Computed values

Q: What does DFT (r2SCAN) give for Cs2BiGaBr6 (Fm-3m)?
A: The E_form is -1.3 eV per atom.

Task: estimate the DFT (r2SCAN) result for Ruddlesden-Popper K3Zn2F7.
Answer: volumetric mass density 3.66 g/cm³, formation energy with respect to competing phases -1 meV per atom and E_coh 3.83 eV per atom

Task: estimate the DFT (r2SCAN) result for Sc4Fe2AlSi3 (P2_1/m, No. 11).
Answer: calculated band-gap energy 0.0 eV

Q: What does DFT (PBE) give for LaOsC2 (Amm2, No. 38)?
A: The volumetric mass density is 9.45 g/cm³, the formation energy with respect to competing phases is 135 meV per atom, the E_coh is 7.15 eV per atom and the D(E_F) is 0.40 per eV per atom.